Calculated properties

Task: estimate the r2SCAN result for hexagonal Sc₃TlN₂ [P6₃/mmc].
Answer: states at Fermi level with spin-orbit coupling 0.31 per eV per atom

Q: What does r²SCAN+U give for cubic ReNiBa₂O₆ [Fm3̄m]?
A: The states at Fermi level with spin-orbit coupling is 0.32 per eV per atom.

Task: estimate the r2SCAN result for monoclinic NbZr₃Hf₂N₆ [C2/m].
Answer: states at Fermi level with spin-orbit coupling 0.31 per eV per atom and cohesive energy with spin-orbit coupling 7.12 eV/atom

Q: What does r2SCAN give for tetragonal InPd₆Sb [P4/mmm]?
A: The states at Fermi level with spin-orbit coupling is 0.16 per eV per atom.

Task: estimate the r2SCAN result for hexagonal NiHfSb [P6̄m2].
Answer: states at Fermi level with spin-orbit coupling 0.69 per eV per atom

Task: estimate the r²SCAN+rVV10 result for monoclinic Ba₄SiTeI₂ [P2/m].
Answer: states at Fermi level with spin-orbit coupling 0.05 per eV per atom

Task: estimate the r2SCAN result for hexagonal AuNiV₄C₂ [P6̄m2].
Answer: states at Fermi level with spin-orbit coupling 0.62 per eV per atom

Task: estimate the r2SCAN result for hexagonal Al₂Pt₃Zr [P6₃/mmc].
Answer: states at Fermi level with spin-orbit coupling 0.33 per eV per atom and cohesive energy with spin-orbit coupling 5.86 eV/atom

Task: estimate the r2SCAN result for HfTi3Ga2 [Pmc21].
Answer: states at Fermi level with spin-orbit coupling 0.61 per eV per atom

Q: What does r2SCAN give for Y6NiIr [Pmc21]?
A: The states at Fermi level with spin-orbit coupling is 1.05 per eV per atom and the cohesive energy with spin-orbit coupling is 4.82 eV/atom.

Task: estimate the r2SCAN result for tetragonal Cs₃PoF₈ [I4̄2m].
Answer: states at Fermi level with spin-orbit coupling 0.04 per eV per atom

Q: What does r2SCAN give for tetragonal Au₄Ag₃Pt [I4/mmm]?
A: The states at Fermi level with spin-orbit coupling is 0.31 per eV per atom.